Crystal; Symmetry; Case; Method; Remark; Result
Hf2Zr3N4; P-3m1; at 6 GPa; MACE-MPA-0 (machine-learned potential); -; mean atomic volume 12.9 Å³ per atom
Ge1 Pb3 Se4; R-3m; -; r²SCAN; -; mean atomic volume 27.6 Å³ per atom
Cu4 O5 Sn1; I4/m; -; HSE06; -; computed E_gap 0.00 eV
Se2 Si1 Ta1; P63/mmc; -; HSE06; -; mean atomic volume 20.9 Å³ per atom
As1 Cl2 P1 Te2; Cm; -; HSE06+D3(BJ); -; bulk modulus B0 26 GPa
MgAg2SiS2TeSe; Cc; -; r²SCAN; -; electron band mass 0.60 mₑ
Au3 Mg2 Pd1 Zn10; Cm; -; HSE06; doubtful: it includes the strain energy of another functional's geometry; formation energy per atom -0.26 eV/atom
Ag2 As2 Ba1 Ca1; P-3m1; uniaxially strained by +1.5% along [11-20]; HSE06; -; average lateral strain -0.415 %
Ti4AlC2S; P-6m2; -; PBEsol+DMFT; -; "long-time d-shell moment in the paramagnet (maximum over sites) 0.060 μB; largest instantaneous d-electron local moment 1.552 μB; effective mass enhancement 1.113"
Ga1 Ni1 Zr4; P4/mcc; -; r²SCAN; -; mean atomic volume 19.4 Å³ per atom
S2 Se1 Zn3; P63mc; at 2 gigapascals; GW (G0W0 from r2SCAN); -; "strong-absorption onset (α = 10 μm⁻¹) 4.666 eV; R(589 nm) 16.80 %; real refractive index (589 nm) 2.389; imaginary refractive index (589 nm) 0.000; real refractive index (193 nm) 3.077; imaginary refractive index (193 nm) 1.411"
Au3Ni4Si; P4/mmm; at 9 GPa; vdW-DF-cx; -; electronic density of states near the Fermi level (within about 0.2 eV) 0.802 states/eV per atom
C4H5N2O3P; P21/c; at 1 gigapascals; M05-2X; -; computed smallest direct gap 6.939 eV
Ba1 Co1 Ga6; P4/mmm; -; GGA-PBEsol; -; electronic density of states near the Fermi level (within about 0.2 eV) 0.457 states/eV per atom
C14H14B2N2O12Pt; P-1; at 6 GPa; r2SCAN+D3(BJ); -; softest optical mode frequency at q = 0 (negative if unstable) 48.32 cm^-1
Hf3 P4; C2/m; -; GGA-PBEsol; -; formation energy per atom -1.02 eV/atom
Na1 O2 Sb1; C2/c; -; GGA-PBEsol; doubtful; low-frequency dielectric constant 15.2
Mn1 Mo3 Se8; R-3m; cell parameters taken from Cr3MnSe8; OFR2; -; total magnetic moment per atom 0.18 μ_B/atom
Co3 Fe1 Ni2; Amm2; -; LDA; -; total magnetic moment per atom 1.33 μ_B/atom
P4Te3S3; Cm; -; rev-vdW-DF2; -; mean atomic volume 23.3 Å³ per atom
Ba2 Bi1 Hf1 O6; P-1; -; GGA-PBEsol; -; mean atomic volume 15.3 Å³ per atom
Cu1 Mo8; I4/mmm; uniaxially strained by +1.5% along [110]; PBEsol+SOC; -; electronic density of states near the Fermi level (within about 0.2 eV) 0.792 states/eV per atom
Ag2SiSe3; Cc; -; HSE06; -; computed E_gap 2.05 eV
Al1 Hf1 Ni1 Pd1; P-6m2; -; LDA; -; mean atomic volume 14.9 Å³ per atom